Computed values

indium zinc oxide (amorphous, 1 In per 2 Zn), Zn atom (bonded to 4 O; 3.72 Å from the defect) at interstitial H (charge -1; as a hydroxyl; nearest metals Zn at 2.5 Å, Zn at 2.5 Å, In at 2.5 Å, Zn at 2.6 Å and Zn at 2.8 Å) | LAK on r²SCAN geometries (remark: such values missed their lab check; a learned potential made the glass; metals trap two of the electrons, and in HSE06 such forms are almost never as stable as charge +1) | ⁶⁷Zn NMR quadrupolar coupling parameter C_Q 13.1 MHz
amorphous oxide with a metal composition of In:Ga:Zn = 1:3:6, Zn atom (bonded to 4 O; 2.96 Å from the defect) at interstitial H (charge -1; as a hydroxyl; nearest metals Ga at 2.4 Å, Zn at 2.6 Å, In at 2.7 Å, In at 2.7 Å and Zn at 3.0 Å) | LAK on r²SCAN geometries (remark: such values missed their lab check; a learned potential made the glass; metals trap two of the electrons, and in HSE06 such forms are almost never as stable as charge +1) | ⁶⁷Zn NMR quadrupolar coupling parameter C_Q -21.8 MHz